Co3Mn(111) surface (#221), 7.9 Å thick by DFT-PBEsol (remark: doubtful) → surface formation energy 2.86 J m-2
AgCuAl(100) surface (#107), 4.7 Å thick by DFT-r2SCAN → surface formation energy 1.43 J m-2
MgZnO2 (R-3m), (10-10) surface, 4.3 Å film by MACE-MPA-0 (machine-learned potential) → surface formation energy 1.77 J m-2
Al2O3 (Pnnm), (010) surface, 19.4 Å film by DFT-PBE → surface formation energy 1.57 J m-2 [measured: Al2O3 (phase not stated): mean surface energy 0.905 J/m² (polycrystal)]
TiNiSi2(100) surface (#31), 5.7 Å thick by DFT-r2SCAN (remark: doubtful: it includes the strain energy of another functional's geometry) → surface formation energy 1.55 J m-2
Ta2WMo3(010) surface (#38), 6.9 Å thick by DFT-PBE → surface formation energy 2.83 J m-2
iridium disulfide(001) surface (#205), 5.7 Å thick by PET-MAD-S 1.6 (machine-learned potential) → surface formation energy 0.65 J m-2
CoAl (P63/mmc), (10-10) surface, 4.6 Å film by PET-OMat-S (machine-learned potential) (remark: doubtful: the cells may differ in a second way, such as a distortion that only some of them made, so their differences needn't come from the stated change) → surface formation energy 1.22 J m-2